Crystal, Space group, Theory, Result
O18 P4 V2 Zn3, #42, r²SCAN + SOC, valence-band spin splitting Δ_v 0.00 meV; magnitude of the conduction-band spin splitting 0.00 meV
Au3 Ga8 Y3, #12, r2SCAN meta-GGA, imaginary dielectric function ε_2 (interband only) at 3 eV 17; imaginary dielectric function ε_2 (interband only) at 5 eV 7.0
I4 O12 Pu1, #86, r²SCAN+rVV10, mean Bader basin volume V_Bader of Pu 15.2 Å^3; mean Bader basin volume V_Bader of I 16.5 Å^3; mean Bader basin volume V_Bader of O 14.2 Å^3
Ca6 Sb1 Si2, #71, r2SCAN meta-GGA, worst-axis resistivity scaling figure of merit ρ_0 × λ 120 ×10⁻¹⁶ Ω m²
AuScTe2, Amm2, r²SCAN+rVV10, number of electrons in occupied 5d states per Au atom 9.6; band center ε_5d − E_F of occupied Au states -4.65 eV; number of electrons in occupied 3d states per Sc atom 1.8; band center ε_3d − E_F of occupied Sc states -2.23 eV; number of electrons in occupied 5s states per Te atom 1.8; band center ε_5s − E_F of occupied Te states -11.49 eV
As4 Co4 Hf1 Ti2, #6, r2SCAN meta-GGA, number of electrons in occupied 4s states per As atom 1.5; band center ε_4s − E_F of occupied As states -12.30 eV; number of electrons in occupied 4p states per As atom 3.8; band center ε_4p − E_F of occupied As states -4.54 eV
In6 Mg1 Sc1, #123, r2SCAN meta-GGA, reflectivity at 450 nm 72 %; reflectivity at 550 nm 76 %; reflectivity at 633 nm 78 %; reflectivity at 650 nm 78 %
Ca3MgN2, C2/m, r²SCAN+rVV10, Ca 3d projected DOS at the Fermi level (states/eV per Ca atom) 0.21; N 2p projected DOS at the Fermi level (states/eV per N atom) 0.10